r2SCAN-D4/SMD//B3LYP-D4 with 12 explicit outer waters gives the aqueous half-reaction [Sn(C2O4)(OH)4]²⁻ + 2 H⁺ + 2 e⁻ ⇌ [Sn(C2O4)(OH)2]²⁻ + 2 H2O (ligand, in any protonation state: oxalate) (remark: the method's mean absolute error on like measurements is 0.30 V) a standard potential E° vs. SHE of -0.09 V.

LC-ωPBE-D3(BJ)/SMD//B3LYP-D4 with no outer waters gives the aqueous half-reaction [Pd(OH)3(H2O)3]⁺ + 2 H⁺ + 2 e⁻ ⇌ [Pd(OH)(H2O)3]⁺ + 2 H2O (remark: the same calculation in ωB97M-V/SMD missed its lab check; the method's mean absolute error on like measurements is 0.44 V) a standard potential E° vs. SHE of 1.77 V.

ωB97M-V/C-PCM//B3LYP-D4 with no outer waters predicts that the aqueous half-reaction [SbF3(OH)3]⁻ + 2 H⁺ + 2 e⁻ ⇌ [SbF3(OH)]⁻ + 2 H2O (remark: the same calculation in ωB97M-V/SMD missed its lab check) has a standard potential E° vs. SHE of 0.51 V.

LC-ωPBE-D3(BJ)/SMD//B3LYP-D4 with no outer waters gives the aqueous half-reaction [CrO2Cl2(H2O)2] + 3 H⁺ + 3 e⁻ ⇌ [CrCl2(OH)(H2O)3] (remark: the same calculation in ωB97M-V/SMD missed its lab check; the method's mean absolute error on like measurements is 0.44 V) a standard potential E° vs. SHE of 1.72 V.

r2SCAN-D4/SMD//B3LYP-D4 with 12 explicit outer waters predicts that the aqueous half-reaction [Co(SO4)(H2O)5]⁺ + e⁻ ⇌ [Co(SO4)(H2O)5] (ligand, in any protonation state: sulfate) (remark: the method's mean absolute error on like measurements is 0.30 V) has a standard potential E° vs. SHE of 0.97 V.

ωB97M-V/SMD//B3LYP-D4 with no outer waters predicts that the aqueous half-reaction [WO(OH)2(H2O)3]⁺ + H⁺ + e⁻ ⇌ [W(OH)3(H2O)3]⁺ (remark: this method missed its lab check; the method's mean absolute error on like measurements is 0.49 V) has a standard potential E° vs. SHE of -0.61 V.

ωB97M-V/SMD//B3LYP-D4 with 12 explicit outer waters gives the aqueous half-reaction [Fe(C5H7O2)(H2O)4]²⁺ + e⁻ ⇌ [Fe(C5H7O2)(H2O)4]⁺ (ligand, in any protonation state: acetylacetonate) (remark: the method's mean absolute error on like measurements is 0.19 V) a standard potential E° vs. SHE of 0.77 V.

r2SCAN-D4/SMD//B3LYP-D4 with no outer waters gives the aqueous half-reaction [Cu(OH)4]⁻ + H⁺ + e⁻ ⇌ [Cu(OH)3(H2O)]⁻ (remark: the same calculation in ωB97M-V/SMD missed its lab check; the method's mean absolute error on like measurements is 0.26 V) a standard potential E° vs. SHE of 0.81 V.

r2SCAN-D4/SMD//B3LYP-D4 with 12 explicit outer waters predicts that the aqueous half-reaction [MoO2Cl2(H2O)2] + e⁻ ⇌ [MoOCl2(OH)2(H2O)]⁻ (remark: the method's mean absolute error on like measurements is 0.30 V) has a standard potential E° vs. SHE of 0.11 V.

PBE0-D3(BJ)/SMD//B3LYP-D4 with no outer waters and a literature proton hydration energy gives the aqueous half-reaction [TiCl2(H2O)4]²⁺ + e⁻ ⇌ [TiCl2(H2O)4]⁺ (remark: the same calculation in ωB97M-V/SMD missed its lab check; the method's mean absolute error on like measurements is 0.38 V) a standard potential E° vs. SHE of 1.28 V.

PBE0-D3(BJ)/SMD//B3LYP-D4 with no outer waters and a literature proton hydration energy gives the aqueous half-reaction [Ru(NH3)4(H2O)2]³⁺ + e⁻ ⇌ [Ru(NH3)4(H2O)2]²⁺ (remark: the same calculation in ωB97M-V/SMD missed its lab check; the method's mean absolute error on like measurements is 0.38 V) a standard potential E° vs. SHE of 0.30 V.

ωB97M-V/SMD//B3LYP-D4 with 12 explicit outer waters plus a DLPNO-CCSD(T) correction found without them gives the aqueous half-reaction [Pd(OH)4(H2O)2] + 2 H⁺ + 2 e⁻ ⇌ [Pd(OH)2(H2O)2] + 2 H2O (remark: the method's mean absolute error on like measurements is 0.09 V) a standard potential E° vs. SHE of 1.52 V.